Calculated properties

r2SCAN + spin-orbit coupling run on niobium boride Nb₃B₄ in #71 (remark: not checked against measurements) finished: a-axis Drude plasma energy squared = 39.3 eV², bb component of the squared intraband plasma frequency, (ħω_p,bb)² = 32.0 eV², square of the intraband plasma energy along the c axis = 29.1 eV²